First-principles data

* bilayer of CdI2-type ZnBr2 on ZrSe2 with parallel layers in AbC/BcA stacking, registry given bottom first, anions in caps, strained to a shared lattice constant a: rev-vdW-DF2 with spin-orbit coupling (remark: not checked against measurements) zone-center VBM energy with the top-side vacuum level set to zero -5.496 eV, fraction of the VBM state localized on layer 1 from the bottom 100 %, fraction of the VBM state localized on layer 2 from the bottom 0.00 %, E_CBM at M w.r.t. the vacuum above the top surface -5.285 eV, CBM weight on layer 1 from the bottom 99 %, CBM weight on layer 2 from the bottom 1 %
* a bilayer of H-WSTe (S-W-Te from the bottom) on H-WSTe (Te-W-S from the bottom) in AbA CbC stacking, sites lettered from the bottom, anions in capitals: LDA (remark: not checked against measurements) valence band edge referenced to the upper vacuum level -3.623 eV, CBM energy referenced to the top-surface vacuum level -3.407 eV
* bilayer of H-MoSTe (Te-Mo-S from the bottom) on H-MoSTe (S-Mo-Te from the bottom) in AbA BaB stacking, stacking notation starts at the bottom, capitals mark anions: LDA (remark: not checked against measurements) valence band edge referenced to the upper vacuum level -6.109 eV, CBM energy referenced to the top-surface vacuum level -5.203 eV
* a bilayer of ZrSSe (Se-Zr-S from the bottom) on SnS2 in AbC AbC stacking, sites lettered from the bottom, anions in capitals, strained to a common lattice: rev-vdW-DF2 with spin-orbit coupling (remark: not checked against measurements) zone-center VBM energy with the top-side vacuum level set to zero -5.861 eV, fraction of the VBM state localized on layer 1 from the bottom 0.00 %, fraction of the VBM state localized on layer 2 from the bottom 100 %, E_CBM at M w.r.t. the vacuum above the top surface -5.488 eV, CBM weight on layer 1 from the bottom 43 %, CBM weight on layer 2 from the bottom 57 %
* an NbOI2-type monolayer of NbOI2, at +2% strain along the halogen-bridged axis with the other axis held, relaxed from a polar start: LDA (remark: not checked against measurements; it has no polar well) valence band edge referenced to the upper vacuum level -5.368 eV, CBM energy referenced to the top-surface vacuum level -4.827 eV
* 2L CdBr2 (parallel, AbC AbC), stacking notation starts at the bottom, capitals mark anions: optB86b-vdW (remark: not checked against measurements) valence band edge referenced to the upper vacuum level -7.264 eV, CBM energy referenced to the top-surface vacuum level -4.302 eV
* a bilayer of ZrSSe (Se-Zr-S from the bottom) on HfSe2 in AbC AcB stacking, sites lettered from the bottom, anions in capitals, strained to a common lattice: HSE06 on r2SCAN+rVV10 geometries (remark: not checked against measurements) zone-center VBM energy with the top-side vacuum level set to zero -5.980 eV, fraction of the VBM state localized on layer 1 from the bottom 99 %, fraction of the VBM state localized on layer 2 from the bottom 1 %, E_CBM at M w.r.t. the vacuum above the top surface -4.947 eV, CBM weight on layer 1 from the bottom 2 %, CBM weight on layer 2 from the bottom 98 %
* SnSSe (S-Sn-Se upward) on SnS2, AbC AcB stacked heterobilayer, registry given bottom first, anions in caps, strained to a shared lattice constant a: rev-vdW-DF2 (remark: not checked against measurements) valence band edge referenced to the upper vacuum level -6.048 eV, CBM energy referenced to the top-surface vacuum level -5.350 eV
* a 6-layer stack of BN in Ab Ca Bc Ca Ab Bc stacking, sites lettered from the bottom, anions in capitals: HSE06 on r2SCAN+rVV10 geometries (remark: not checked against measurements) VBM energy at 0.98 of the way from Γ to K, with the vacuum level above the slab set to zero -6.326 eV, fraction of the VBM state localized on layer 1 from the bottom 0.00 %, fraction of the VBM state localized on layer 2 from the bottom 4 %, fraction of the VBM state localized on layer 3 from the bottom 93 %, fraction of the VBM state localized on layer 4 from the bottom 3 %, fraction of the VBM state localized on layer 5 from the bottom 0.00 %
* stack of two identically oriented MoSi2N4 monolayers in the AbBcBbA BcCaCcB arrangement, P = 2 GPa along the layer normal, ABC notation starting at the bottom, uppercase for anion sites: rev-vdW-DF2 (remark: not checked against measurements) valence band edge referenced to the upper vacuum level -5.318 eV, CBM energy referenced to the top-surface vacuum level -3.814 eV
* monolayer GaSe-type AlSe on a polar monolayer of α-In2Se3-type Ga2Se3, 1×1 on 1×1 cells, the polar layer strained to fit, the polar layer's dipole away from GaSe-type AlSe, which lies on its sixfold side: HSE06 on r2SCAN+rVV10 geometries (remark: not checked against measurements) VBM energy at 0.29 of the way from Γ to K, with the vacuum level above the slab set to zero -6.242 eV, fraction of the VBM state localized on layer 1 from the bottom 15 %, fraction of the VBM state localized on layer 2 from the bottom 85 %, E_CBM at M w.r.t. the vacuum above the top surface -4.610 eV, CBM weight on layer 1 from the bottom 98 %, CBM weight on layer 2 from the bottom 2 %
* a bilayer of H-WSeTe (Se-W-Te from the bottom) in AbA BaB stacking, sites lettered from the bottom, anions in capitals: optB86b-vdW (remark: not checked against measurements) valence band edge referenced to the upper vacuum level -4.205 eV, CBM energy referenced to the top-surface vacuum level -3.360 eV
* AbbA CbbC-stacked GaSe-type Ga2SeTe bilayer, upper layer Te-Ga-Ga-Se and lower layer Se-Ga-Ga-Te from the bottom, stacking notation starts at the bottom, capitals mark anions: rev-vdW-DF2 with spin-orbit coupling (remark: not checked against measurements) zone-center VBM energy with the top-side vacuum level set to zero -5.334 eV, fraction of the VBM state localized on layer 1 from the bottom 50 %, fraction of the VBM state localized on layer 2 from the bottom 50 %, vacuum-aligned CBM at the Gamma point (top-side vacuum reference) -4.616 eV, CBM weight on layer 1 from the bottom 50 %, CBM weight on layer 2 from the bottom 50 %
* single-layer NbOCl2 with the NbOI2-type structure, biaxial strain: -2%, starting geometry for relaxation: polar: HSE06 on r2SCAN+rVV10 geometries (remark: not checked against measurements; it has no polar well) VB edge position at S relative to E_vac on the upper side -6.792 eV, E_C(Y) − E_vac,top -5.015 eV
* bilayer of H-MoSeTe (Se-Mo-Te from the bottom) on H-MoSeTe (Te-Mo-Se from the bottom) in AbA BcB stacking, stacking notation starts at the bottom, capitals mark anions: r2SCAN+rVV10 (remark: not checked against measurements) zone-center VBM energy with the top-side vacuum level set to zero -4.383 eV, fraction of the VBM state localized on layer 1 from the bottom 47 %, fraction of the VBM state localized on layer 2 from the bottom 53 %, E_C(K) − E_vac,top -3.639 eV, CBM weight on layer 1 from the bottom 100 %, CBM weight on layer 2 from the bottom 0.00 %
* a parallel bilayer of GaS in AbbA BccB stacking, under a vertical pressure of 1 GPa, sites lettered from the bottom, anions in capitals: rev-vdW-DF2 (remark: not checked against measurements) valence band edge referenced to the upper vacuum level -6.074 eV, CBM energy referenced to the top-surface vacuum level -4.098 eV